Computed values

Calculations on Se1 Zr1 (No. 63) with DFT (PBEsol) yield a density of states within about 0.4 eV of the Fermi level of 0.373 states/eV per atom and an energy relative to the P-6m2 structure of 62.31 meV/atom.
Calculations on Al1 C2 Nb2 W1 (No. 156) with TM (remark: doubtful: it includes the strain energy of another functional's geometry) yield an energy of formation of -0.41 eV per atom.
With PET-OMAD-S+D3(BJ) (machine-learned potential), we obtain for Mo1 O1 S7 W3 (No. 6) a shear modulus (Hill average) of 50.89 GPa, a Young's modulus (Hill average) of 126.5 GPa, a highest zone-centre vibration of the computed cell of 550.1 cm⁻¹, an energy of mixing from W3MoS8 and W3MoO8 in the Pmm2 structure of 47.70 meV/atom and a Poisson's ratio (Hill average) of 0.243.
Calculations on Ga4N3Sb (P3m1) (on the lattice of Ga4N3As) with r2SCAN meta-GGA yield a density of states within about 0.2 eV of the Fermi level of 0.285 states/eV per atom.
With DFT (PBEsol), we obtain for Ir2 Ta1 Ti3 (No. 65) a bulk modulus of 217 GPa.
With HSE06 hybrid DFT, we obtain for Rh6 V1 W1 (No. 123) an energy of formation of -0.42 eV per atom.
Calculations on Cu3 S3 Se1 V1 (No. 160) (under uniaxial strain of -0.75% in the [11-20] direction) with r2SCAN meta-GGA yield an energy relative to the unstrained cell of 0.210 meV/atom and a uniaxial stress, positive in tension of -0.451 GPa.
Calculations on ordered Mg0.5Hg0.5BeTe2 (No. 111) with DFT (PBEsol) (remark: doubtful) yield a mean electron mass of 0.12 electron masses.
With BEEF-vdW, we obtain for Ca2FeO3 (Immm) (remark: not the ground state) an energy of formation of -2.30 eV per atom.
Calculations on Ca1 Cl4 Tl2 (No. 12) with DFT (PBEsol) yield a bulk modulus of 13 GPa.
Calculations on Ac4 N2 Se3 (No. 12) with DFT (PBEsol) yield a density of 7.908 g/cm³, a mean distance to the nearest neighbour of 2.602 Å, a lattice constant a of 14.11 Å, a lattice constant b of 4.247 Å, a lattice constant c of 9.937 Å and a β of the conventional cell of 124.2 °.
Calculations on Hf1 N4 Nb2 Ta1 (No. 156) (at the lattice parameters of HfNb2VN4) with HSE06 hybrid DFT yield a theoretical band gap of 0.00 eV.
With r²SCAN+D3(BJ), we obtain for ordered Zn0.5Cd0.5At2 (No. 17) (shear strain of +5.4% between the [010] and [001] directions) a theoretical smallest direct gap of 1.968 eV.
With r2SCAN meta-GGA, we obtain for Au1 Nb2 Pt1 (No. 123) a resistivity at 300 K of 14.5 μΩ cm.
With DFT-LDA, we obtain for Cu2 Ga1 Ni2 Zr1 (No. 44) (remark: doubtful: it includes the strain energy of another functional's geometry) an energy of formation of -0.33 eV per atom.
With HSE06 hybrid DFT, we obtain for chalcopyrite CdSnAs2 (I-42d) a volume of 28.3 Å³ per atom.